Computed values

r²SCAN+rVV10 gives RbKBa₄O₅ (space group P2/m) a bulk modulus of 37 GPa.
r2SCAN predicts that Ti2Ta3Hg2C4 (space group P-3m1) has a bulk modulus of 184 GPa.
r²SCAN+D4 predicts that Ge₄SiS₆ (space group Cc) has a bulk modulus of 17 GPa.
r2SCAN predicts that Rh5AsP2 (space group I4/mmm) has a bulk modulus of 165 GPa.
LDA predicts that Ta3WSi4As4 (space group P4mm) has a bulk modulus of 186 GPa.
r2SCAN predicts that RaRhAl4 (space group Pmma) has a bulk modulus of 57 GPa.
r2SCAN gives Ho3Ni6Si2 (space group Im-3m) a bulk modulus of 134 GPa.
r2SCAN predicts that Zr₈O₂N₇ (space group P3̄m1) has a bulk modulus of 141 GPa.
r2SCAN predicts that HoNi₄Au (space group F4̄3m) has a bulk modulus of 165 GPa.
r²SCAN+U gives R-manganese dioxide a bulk modulus of 148 GPa. In experiments on MnO2 (pyrolusite, P42/mnm), the bulk modulus is 260 GPa (isothermal).
r2SCAN predicts that LaMg2P2 (space group P-3m1) has a bulk modulus of 73 GPa.
r2SCAN predicts that Rb₈Sr₈BiV₇O₃₂ (space group P1) has a bulk modulus of 58 GPa.